Calculated properties

According to r2SCAN on HSE06 geometries, a gold interstitial (Auᵢ) in diamond cubic elemental silicon (space group Fd3̄m) (charge 0, spin 1/2, about Td symmetry, nucleus: Si with 4 Si at 2.34 to 2.44 Å and 1 Au at 2.49 Å, 2.49 Å from the atom with the most spin, mean of 4 alike) (remark: this charge is never the stable one; probably depends on the cell's size; the isotropic part lacks core polarization) has an isotropic ²⁹Si hyperfine coupling a of -48.3 MHz and an axial ²⁹Si hyperfine coupling b (A∥ = a + 2b) of 0.93 MHz.